Simulation summary

isolated neutral Se–Sb diatomic system, lowest electronic state found, relative to the separated-atom limit | scalar-relativistic PBE0 (remark: not checked against measurements) | V(r = 1.3 Å): 55.49 eV | V(r = 1.4 Å): 36.15 eV | V(r = 1.5 Å): 22.87 eV | V(r = 1.6 Å): 13.70 eV | V(r = 1.8 Å): 3.190 eV | V(r = 2 Å): -1.351 eV
adsorbed Al atom on Al-terminated RuAl(100) (CsCl structure), bulk-truncated surface, most stable termination | PBEsol + transition-state theory with r²SCAN vibrations (remark: the same calculation in r2SCAN missed its lab check on pure metals' adatoms; uses lower magnetic states in which it wasn't relaxed) | log₁₀(Dd / cm² s⁻¹) at 300 °C: -6.7 | log10(δD_s / cm³ s⁻¹) at 100 °C, stoichiometric crystal: -42.0 | log10(δD_s / cm³ s⁻¹) at 300 °C, stoichiometric crystal: -30.4 | log10(δD_s / cm³ s⁻¹) at 400 °C, stoichiometric crystal: -27.2
bare W(110), reaction HfCp(NMe2)3 → Hf(C5H5)(NMe2)2* + NMe2* (HfCp(NMe2)3 = (cyclopentadienyl)tris(dimethylamido)hafnium) at a full inhibitor layer of bis(dimethylamino)dimethylsilane (bound by SiMe2(NMe2)2 → SiC4H12N* + C2H6N*; 1.3 per nm²), 1.48 nm² cell | r²SCAN+rVV10 (remark: an unconfirmed saddle; the inhibitors move aside, over an unknown barrier) | atoms-in-molecules (AIM) charge of the reacting W atom at the transition state: 0.22 e | atoms-in-molecules (AIM) charge of the reacting Hf atom at the transition state: 2.25 e | atoms-in-molecules (AIM) charge of the reacting N atom at the transition state: -1.16 e
amorphous In-Ga-Zn oxide (In:Ga:Zn = 2:1:1), In atom (neighbours O at 2.07, 2.09, 2.10, 2.17 and 2.38 Å; nearest metal Ga at 3.17 Å; 2.52 Å from the defect) at an O vacancy (charge +1; the missing O was bonded to 2 In and 2 Zn; nearest metals Zn at 1.9 Å, Zn at 2.0 Å, In at 2.4 Å, In at 2.5 Å and Ga at 3.3 Å) | HSE06 on r²SCAN geometries (remark: not checked against measurements; a learned potential made the glass; it may ionize in a larger cell; this method's Ga and In couplings were 30 to 70% too small in two measured radicals; the isotropic part lacks core polarization; this form is never the stable one in HSE06) | isotropic hyperfine interaction with the indium-115 nucleus: 223 MHz | principal ¹¹⁵In hyperfine coupling constant of least magnitude: 221 MHz | ¹¹⁵In hyperfine interaction along the principal axis of second-strongest coupling: 222 MHz | ¹¹⁵In A-tensor principal value (largest by absolute value): 227 MHz
CuAl (space group C2/m, monoclinic), copper vacancy (V_Cu), mult. 4, site sym. m, lowest such form obtained, beta = 125° | RPBE + dilute-defect thermodynamics with r²SCAN vibrations (remark: the same calculation in r2SCAN missed its lab check on diffusion in compounds) | lg cd at thermal equilibrium, 400 °C, stoichiometric material, cd per lattice site: -3.0 | log10 ceq (per lattice site) at 400 °C, Al-rich by 0.2 at.%: -2.7 | log10 ceq (per lattice site) at 400 °C, Cu-rich by 0.2 at.%: -3.3
bare rutile SnO2(110), ordered monolayer of the thiol C18H38S (R-SH → RS* + H*, R = octadecyl, H* on a surface anion), 2-molecule cell, 3.11 molecules/nm² | r²SCAN+rVV10 on rev-vdW-DF2 geometries (remark: not checked against measurements; sensitive to the slab's thickness) | energy of reaction per attached molecule starting from the unfunctionalised substrate and the gas (negative if downhill): -3.53 eV
loss of one O atom from adsorbed CO2 to the Mo(321) surface, leaving CO* and O* | harmonic transition-state theory on RPBE//rev-vdW-DF2 | log₁₀ of the forward rate constant kf (s⁻¹) at 200 °C: 8.4 | log₁₀ of the forward rate constant kf (s⁻¹) at 300 °C: 9.2 | log₁₀ of the forward rate constant kf (s⁻¹) at 400 °C: 9.8 | log10 of the reverse rate constant in s⁻¹ at 300 °C, per site at unit coverages: -2.6 | log10 of the probability of reaction per surface impingement from the gas at 300 °C: 0.0
gallium nitride, hafnium incorporated on the gallium sublattice (Hf_Ga), charge state +1 | DFT-r2SCAN | average Bader charge of 4 N atoms 2.0 Å from the defect center: -1.65 e | net atomic charge from Bader analysis for one N atom 3.1 Å from the center of the defect: -1.63 e | average Bader charge of 9 Ga atoms 3.2 Å from the defect center: 1.61 e | average Bader charge of 3 Ga atoms 3.3 Å from the defect center: 1.61 e
amorphous Si3N4 with 4.3 NH2 and 4.3 NH per nm², tricarbonyl(trimethylenemethane)ruthenium adsorbed on a full inhibitor layer of butyltrihydroxysilane (bound by Si(nBu)(OH)3 + NH2* → SiC4H11O3* + NH3; 3.4 per nm²), less one molecule per cell,, 1.16 nm² cell | ωB97M-V//r²SCAN+rVV10 (remark: not checked against measurements; one patch of a glass that a learned potential made; the reference layer relaxed to a lower form; the slab has a lower form) | molecular adsorption energy (negative if bound): -0.80 eV
amorphous InGaZnO4 with a low mass density of 4.75 g cm⁻³, Zn atom (neighbours O at 1.91, 1.96, 1.99 and 2.05 Å; nearest metal Ga at 3.03 Å; 5.43 Å from the defect) at an O vacancy (charge +1; the missing O was bonded to 2 In and 1 Zn; nearest metals In at 2.1 Å, Zn at 2.5 Å, In at 2.5 Å, Ga at 3.1 Å and Ga at 3.6 Å) | HSE06 on r²SCAN geometries (remark: a learned potential made the glass; this form is never the stable one in HSE06) | s-orbital spin population in the atom's PAW sphere: 0.002 electrons | p contribution to the atom's net spin in its projector augmented-wave (PAW) sphere: 0.002 electrons | on-site d spin population (PAW sphere): 0.001 electrons
CH on S's site in free-standing monolayer 1T-SnS2 | DFT-HSE06 (remark: such values missed their lab check) | (+1/-1) defect level above the top of the valence band: 1.23 eV | (+1/-1) defect level below the bottom of the conduction band: 1.29 eV | CTL (+1/-1) w.r.t. vacuum: -6.21 eV
amorphous In-Ga-Zn-O (In:Ga:Zn = 3:1:1), Ga atom (bonded to 4 O at 1.82 to 1.85 Å), pristine, quenched model 4 | r²SCAN with semicore states (remark: such values missed their lab check; a learned potential made the glass) | ⁷¹Ga quadrupolar coupling constant C_Q: 11.7 MHz